{"formula": "otherwise clean InN(10-10)", "case": "reaction Mg(C5H5)2(g) + NH2* → NH(MgC5H5)* + C5H6(g) (exchange with a surface group; the two bonds swap partners) at a surface In atom, a neighbouring N bears H, 1.61 nm² cell", "xc": "HSE06-D3(BJ)//r2SCAN+rVV10", "remark": "not checked against measurements; a higher saddle may lie on the way; a lower path may exist; the saddle covers only a later part of the step; the surface rearranged as it relaxed", "E_a from the start of the path [eV]": 2.60, "TS energy vs. separated reactants [eV]": -0.33, "E_b,rev referenced to the adsorbed products [eV]": 1.41}
{"formula": "α-quartz GeO2", "sg": "No. 152", "case": "molybdenum-on-germanium substitution (Mo_{Ge})", "xc": "HSE06", "remark": "a further charge may be stable", "q_max (stable charge states) [e]": 2, "lowest stable net charge [e]": 0.00}